Q: What does r2SCAN meta-GGA give for GaNb4S8 (space group F-43m)?
A: The average partial charge on gallium by Bader partitioning is 1.33 e, the average partial charge on niobium by Bader partitioning is 1.65 e and the average partial charge on sulfur by Bader partitioning is -0.99 e.

Q: What does r2SCAN meta-GGA give for Ag5PTe2S4 (space group Amm2)?
A: The average partial charge on silver by Bader partitioning is 0.37 e, the average partial charge on phosphorus by Bader partitioning is 1.41 e, the average partial charge on tellurium by Bader partitioning is -0.21 e and the average partial charge on sulfur by Bader partitioning is -0.71 e.

Q: What does r2SCAN meta-GGA give for TmCuS2 (space group Pnma)?
A: The average partial charge on thulium by Bader partitioning is 1.96 e, the average partial charge on copper by Bader partitioning is 0.49 e and the average partial charge on sulfur by Bader partitioning is -1.23 e.

Q: What does r²SCAN+U give for Cs2VOF4·H2O (space group C2/c)?
A: The average partial charge on cesium by Bader partitioning is 0.92 e, the average partial charge on vanadium by Bader partitioning is 2.24 e, the average partial charge on oxygen by Bader partitioning is -1.12 e, the average partial charge on hydrogen by Bader partitioning is 0.64 e and the average partial charge on fluorine by Bader partitioning is -0.78 e.

Task: estimate the r²SCAN+U result for RbW3Cl9 (space group P-3).
Answer: average partial charge on rubidium by Bader partitioning 0.90 e, average partial charge on tungsten by Bader partitioning 1.48 e and average partial charge on chlorine by Bader partitioning -0.59 e

Q: What does r2SCAN meta-GGA give for Ba2BiVO6 (space group Cmc21)?
A: The average partial charge on barium by Bader partitioning is 1.63 e, the average partial charge on bismuth by Bader partitioning is 1.84 e, the average partial charge on vanadium by Bader partitioning is 2.22 e and the average partial charge on oxygen by Bader partitioning is -1.22 e.

Q: What does r2SCAN meta-GGA give for KCoTaSe3 (space group P21/m)?
A: The average partial charge on potassium by Bader partitioning is 0.81 e, the average partial charge on cobalt by Bader partitioning is 0.31 e, the average partial charge on tantalum by Bader partitioning is 1.73 e and the average partial charge on selenium by Bader partitioning is -0.95 e.

Task: estimate the r²SCAN+rVV10 result for Ba6As2ON (space group P21/c).
Answer: average partial charge on barium by Bader partitioning 1.21 e, average partial charge on arsenic by Bader partitioning -1.94 e, average partial charge on oxygen by Bader partitioning -1.49 e and average partial charge on nitrogen by Bader partitioning -1.86 e